PbTe (#194), +2% uniaxial strain along [0001] by PBEsol → strain energy 1.886 meV per atom, σ_uniaxial (tensile > 0) 0.913 GPa
NaLiV2Se3S (C2/m), +1.5% biaxial strain in the (001) plane by PBEsol → strain energy 3.516 meV per atom, mean in-plane stress σ_∥ (positive = tensile) 2.171 GPa
Ga4P2AsSb (P3m1), +1.5% biaxial strain in the (0001) plane by GFN1-xTB (tight binding) → strain energy 4.367 meV per atom, mean in-plane stress σ_∥ (positive = tensile) 1.867 GPa
MoO3-II (P21/m), +1.5% uniaxial strain along [100] by rev-vdW-DF2 → strain energy 1.060 meV per atom, σ_uniaxial (tensile > 0) 1.904 GPa
MgPbSn₂Se₄ (#10), +3.6% shear strain between [100] and [010] by MACE-MPA-0 (machine-learned potential) → strain energy 2.238 meV per atom, τ 0.740 GPa
In4GaP3As2 (Imm2), -1% biaxial strain in the (001) plane by PBEsol → strain energy 1.480 meV per atom, mean in-plane stress σ_∥ (positive = tensile) -0.926 GPa
Ge₄SeTe₃ (#26), -1.5% biaxial strain in the (001) plane by rev-vdW-DF2 → strain energy 5.081 meV per atom, mean in-plane stress σ_∥ (positive = tensile) -2.102 GPa
high-pressure clinoenstatite (MgSiO₃), +1.8% shear strain between [001] and [010] by PBEsol → strain energy 0.951 meV per atom, τ 1.659 GPa
CsPbBr3 (Cmcm), +2% uniaxial strain along [100], other dimensions held by r²SCAN → strain energy 1.221 meV per atom, σ_uniaxial (tensile > 0) 0.562 GPa
Ga2AlAs3 (I-4m2), +2.4% biaxial strain in the (001) plane, other dimensions held by MS2 → strain energy 13.57 meV per atom, mean in-plane stress σ_∥ (positive = tensile) 3.701 GPa
orthorhombic SrCuO₂, +1.12% shear strain between [001] and [100] by PET-OMAD-S (machine-learned potential) → strain energy 0.181 meV per atom, τ 0.363 GPa
Nb₅Mn (#123), -1% uniaxial strain along [100] by PET-OMat-S (machine-learned potential) → strain energy 0.912 meV per atom, σ_uniaxial (tensile > 0) -1.747 GPa
Ga2AlB2P5 (R3m), -2% uniaxial strain along [0001] by PET-OMAD-S (machine-learned potential) → strain energy 4.391 meV per atom, σ_uniaxial (tensile > 0) -4.266 GPa
CuInBr₄ (#12), +1.2% biaxial strain in the (100) plane by PET-MAD-S 1.6+D3(BJ) (machine-learned potential) → strain energy 1.633 meV per atom, mean in-plane stress σ_∥ (positive = tensile) 0.820 GPa
GeSn₃S₆Te₂ (#156), +3.38% shear strain between [11-20] and [1-100] by r2SCAN+D3(BJ) → strain energy 2.012 meV per atom, τ 0.837 GPa
YSc₂In₂N₅ (#160), +1.5% uniaxial strain along [0001] by MACE-MPA-0 (machine-learned potential) → strain energy 2.781 meV per atom, σ_uniaxial (tensile > 0) 4.656 GPa
Ba₃In₂O₆ (#139), -0.8% biaxial strain in the (001) plane by SCAN → strain energy 1.974 meV per atom, mean in-plane stress σ_∥ (positive = tensile) -1.885 GPa
Ne (#229), +1% biaxial strain in the (001) plane by LDA → strain energy 0.052 meV per atom, mean in-plane stress σ_∥ (positive = tensile) -0.052 GPa
TaV5Rh2 (P-4m2), +1% biaxial strain in the (001) plane by PET-OMAD-S (machine-learned potential) → strain energy 3.560 meV per atom, mean in-plane stress σ_∥ (positive = tensile) 4.074 GPa
FeAl (Pm-3m), +2% uniaxial strain along [110], other dimensions held by MEAM (force field) → strain energy 3.127 meV per atom, σ_uniaxial (tensile > 0) 3.949 GPa
CdZn₂SeTe₂ (#156), +1.5% uniaxial strain along [11-20] by MACE-MPA-0 (machine-learned potential) → strain energy 0.949 meV per atom, σ_uniaxial (tensile > 0) 0.669 GPa
Co₄Ni₃Cu (#10), +1% uniaxial strain along [010] by SevenNet-l3i5 (machine-learned potential) → strain energy 0.881 meV per atom, σ_uniaxial (tensile > 0) 2.536 GPa
SrGaTaO₅ (#15), -0.75% uniaxial strain along [010] by PET-OMat-S (machine-learned potential) → strain energy 0.484 meV per atom, σ_uniaxial (tensile > 0) -1.451 GPa
chalcopyrite ZnSnAs2 (I-42d), +2.4% uniaxial strain along [110] by PBEsol → strain energy 3.597 meV per atom, σ_uniaxial (tensile > 0) 1.960 GPa